First-principles data

compound	symmetry	case	functional	remark	result
Mg2CdHg2Te5	I-4m2	-	PBE	-	reciprocal of the direction-averaged inverse hole effective mass 0.178 m₀
HfTiS4	P-3m1	-2% biaxial strain in the (0001) plane	rev-vdW-DF2	doubtful: the gap is so narrow that the bands may be crossed or inverted	computed direct band gap 0.419 eV
Y2ScInN4	R3m	+2.4% (11-20) biaxial strain	PBEsol	-	electron effective mass 0.34 m₀
SnSi5Ge6	Pmm2	-	GFN1-xTB (tight binding)	-	lowest Γ-point phonon frequency excluding acoustic modes (imaginary reported as negative) 42.95 cm⁻¹